First-principles data

monoclinic Ba2Cu2HfSe5 (space group C2/m, no. 12) was studied in MACE-MPA-0 (machine-learned potential), where its shear modulus (Hill average) equals 21.92 GPa, its Young's modulus (Hill average) equals 56.52 GPa, its highest zone-centre vibration of the computed cell equals 184.8 cm⁻¹, its Poisson's ratio (Hill average) equals 0.289, its longitudinal speed of sound in a polycrystal equals 3.436 km/s and its transverse speed of sound in a polycrystal equals 1.870 km/s.